DFT results

Europium at the barium position in BaPt4In (space group F-43m, #216) (substituted fraction x = 1/4) was studied in PBEsol+U, where its density of states within about 0.4 eV of the Fermi energy equals 0.447 states/eV per atom, its spin polarization ratio near the Fermi energy equals 15.92 %, its total spin magnetic moment of the cell equals 6.853 Bohr magnetons and its maximum atom-resolved spin moment equals 6.661 Bohr magnetons.